Calculated properties

Within r²SCAN on r²SCAN+rVV10 geometries, a C atom (bonded to 2 H, C and S) of intact adsorbed EtSH on bare anatase-phase TiO₂ (101) substrate (areal coverage of 0.86 per square nanometer) is found to have an atoms-in-molecules (AIM) charge on C in the ground state of -0.12 e, a Bader atomic charge q(C) in the core-hole final state, hole charge counted of -1.06 e and a ΔN_Bader of the adsorbate (core-hole state minus ground state, overestimates charge transfer) of 0.13.
one adsorbed Fe atom on the bare (100) surface of ZrN was studied in transition-state theory on r²SCAN+rVV10 (remark: this method missed its lab check on barriers; the program warned about an electronic state), where its adatom hop rate per path along the easy diffusion direction at 25 °C equals 6.3e-05 s⁻¹, its adatom hop rate per path along the easy diffusion direction at 100 °C equals 0.17 s⁻¹, its adatom hop rate per path along the easy diffusion direction at 250 °C equals 1400 s⁻¹ and its adatom hop rate per path along the easy diffusion direction at 400 °C equals 200000 s⁻¹.